Simulation summary

rhombohedral MoS2(0001) on a PbTe(100) substrate
functional: r²SCAN+rVV10
work of separation W_sep: 0.36 J m⁻²
shortest nearest-neighbor distance across the interface: 3.53 Å
interfacial dipole shift: 0.21 eV

HgCdTe2(001) [zincblende (100)] on a CaSc2O4(001) substrate
functional: r²SCAN+rVV10
work of separation W_sep: 0.50 J m⁻²
shortest nearest-neighbor distance across the interface: 2.49 Å
interfacial dipole shift: 0.36 eV

LaCu2(10-11) on a La2Si2O7(001) substrate
functional: r²SCAN+rVV10
remark: this method failed a lab check: work of separation
work of separation W_sep: 1.04 J m⁻²

Pmmn Cu3Ge(001) on I4/m Ga2Te5(101)
functional: r²SCAN+rVV10
remark: this method failed a lab check: work of separation
work of separation W_sep: 1.07 J m⁻²

RuAl(110) bonded to MgF2(100) (rutile type)
functional: r²SCAN+rVV10
remark: this method failed a lab check: a work of adhesion's change between two substrates
work of separation W_sep: 0.35 J m⁻²
adhesion energy Wad (capped at twice the metal's surface energy): 0.35 J m⁻²
contact angle: 151 deg

Cmcm ZrSi2(010) on Fm-3m Co2MnGa(100)
functional: r²SCAN+rVV10
work of separation W_sep: 4.97 J m⁻²
shortest nearest-neighbor distance across the interface: 2.14 Å
contact potential difference: 1.04 eV

CuZn(110) bonded to Si2N2O(010) (sinoite type)
functional: r²SCAN+rVV10
remark: this method failed its lab check
work of separation W_sep: 1.81 J m⁻²
adhesion energy Wad (capped at twice the metal's surface energy): 1.81 J m⁻²
contact angle: 83 deg

Sn(100) on an As2SO6(001) substrate
functional: r²SCAN+rVV10
remark: this method failed a lab check: work of separation
work of separation W_sep: 0.28 J m⁻²

TmOI(001) on a PbF4(001) substrate
functional: r²SCAN+rVV10
work of separation W_sep: 0.22 J m⁻²
shortest nearest-neighbor distance across the interface: 3.05 Å
interfacial dipole shift: -2.13 eV

Ru7B3(10-10) on a TbMg(100) substrate
functional: r²SCAN+rVV10
work of separation W_sep: 4.34 J m⁻²
shortest nearest-neighbor distance across the interface: 2.50 Å
contact potential difference: 1.91 eV

Mo2N(001) on an Ir(100) substrate
functional: r²SCAN+rVV10
work of separation W_sep: 4.78 J m⁻²
shortest nearest-neighbor distance across the interface: 2.14 Å
contact potential difference: -2.05 eV

Pmmn Ag3Sn(100) on R-3m MoB2(10-14)
functional: r²SCAN+rVV10
work of separation W_sep: 2.18 J m⁻²
shortest nearest-neighbor distance across the interface: 2.27 Å
contact potential difference: -0.22 eV